First-principles data

rev-vdW-DF2 gives the reaction BHOC(CF3)(CHC(CF3)(O))* → hfac* + BH* on Rh(100) (hfac: hexafluoroacetylacetonate) (remark: further bonds break past the saddle) a B-O distance in the transition state (breaking bond) of 2.00 Å, a magnitude of the transition state's imaginary frequency (rigid slab) of 313 cm-1, a net Bader charge on the adsorbate in the transition state of -0.91 e and a zero-point correction to the forward barrier of -0.06 eV.